DFT results

1. 4H-SiC (space group P63mc), Rh on Si's site, 4H polytype, charge -1, spin 1, on the hexagonal site of Si, about Cs symmetry, nucleus: Si with 4 C at 1.85 to 1.89 Å, 3.08 Å from the atom with the most spin, mean of 2 alike: hybrid DFT (HSE06) (remark: the ground state is unsure; the isotropic part lacks core polarization) Si-29 contact hyperfine constant -8.50 MHz, b(²⁹Si) (A∥ = a + 2b) -0.45 MHz